clean (110)-oriented RuAl surface, surface Ru atom (bonded to 6 Al and 4 Ru, and to Ge and Cl of the adsorbate; 0.2 Å above the adsorbate-free surface's top heavy atom) beside reacted GeCl4 (split into ClGe (on Ru) and 3 × Cl (on Al and Ru)), coverage 1.00 per nm² by r2SCAN ΔSCF on r2SCAN+rVV10 geometries (remark: its lab check passed, but had no case like this; other products may be lower) => Ru 3d5/2 binding energy shift relative to the substrate peak 0.32 eV, initial-state contribution to the substrate-referenced ruthenium 3d5/2 binding-energy shift 0.34 eV, Ru 3d5/2 final-state shift vs. the substrate line -0.02 eV